{"formula": "MgAg3B", "sg": "P63/mmc", "xc": "TASK", "density of states within about 0.2 eV of the Fermi level [states/eV per atom]": 0.146}
{"formula": "CaZnPN", "sg": "P4/nmm", "xc": "DFT (r2SCAN)", "density of states within about 0.2 eV of the Fermi level [states/eV per atom]": 0.136}